First-principles data

Crystal  Space group  Method  Remark  Energy of mixing from Al2PBi and Ga2PBi in the I-42d structure [meV/atom]
Al3GaP2Bi2  C2  B3LYP  doubtful: it includes the strain energy of another functional's geometry  1.289